ordered Sn$_{0.625}$Ge$_{0.375}$O (P4mm), (001) biaxial strain, ε = +1.5% / rev-vdW-DF2 (remark: doubtful: two programs disagree under rev-vdW-DF2) / harmonic average of the effective mass of holes over crystal directions 2.497 m0
Sr2TiOsO6 (Fm-3m) / DFT (PBEsol) / ΔE$_f$ -2.56 eV atom⁻¹